Crystal & Symmetry & Theory & Result \\
\hline
monoclinic InGaO3 & C2/m & r2SCAN meta-GGA & density 6.26 g/cm³; energy above competing phases -1 meV/atom; cohesive energy 4.72 eV/atom \\
tetragonal F1 Sb1 Sr1 Zn1 & #129 & r²SCAN+rVV10 & density 5.68 g/cm³; energy above competing phases -18 meV/atom; cohesive energy 3.80 eV/atom \\
Ta3C2N & Immm & r2SCAN meta-GGA & density 14.63 g/cm³; energy above competing phases 85 meV/atom; cohesive energy 8.14 eV/atom; states at Fermi level 0.28 per eV per atom \\
orthorhombic As1 B4 P3 & #31 & r²SCAN+rVV10 & density 3.62 g/cm³; cohesive energy 5.25 eV/atom \\